Computed values

reconstructed amorphous SiO₂ with F, one impact of a neutral 5 eV O atom, perpendicular incidence, target point 0.1 Å from the highest Si, line 0.89 Å from F lying 0.8 Å above the top and 0.10 Å from Si lying 0.4 Å below the top, substrate at 0 K; RPBE on r²SCAN geometries (remark: not checked against measurements; one trajectory, not a mean; a learned potential made the glass); lasting energy change (of the relaxed slab holding the O and whatever left it, at rest, over the untouched slab and the free projectile): -1.18 eV